Computed values

formula  system  method  remark  result
heavily doped AlAs (F-43m) with 1.56% substitution of As by Ge ([Ge] = 3.4×10²⁰ cm⁻³)  periodically repeated neutral dopants, lattice constants fixed at the undoped r2SCAN values, no SOC  LAK on r2SCAN geometries  not checked against measurements; its carriers are neither clearly free nor bound  shift of the conduction band minimum on doping, referenced to the host atomic cores 0.020 eV; CBM spectral weight 100 %; Ge character of the CBM 0.5 %; E_c(minority spin) − E_c(majority spin) 0.000 eV
AlP (space group F-43m) doped with Ge to 1.5×10²¹ cm⁻³ (6.25% substitution of P)  periodically repeated neutral dopants, lattice constants fixed at the undoped r2SCAN values, no SOC  r2SCAN meta-GGA  not checked against measurements; its carriers are neither clearly free nor bound  shift of the conduction band minimum on doping, referenced to the host atomic cores 0.075 eV; CBM spectral weight 99 %; Ge character of the CBM 2.4 %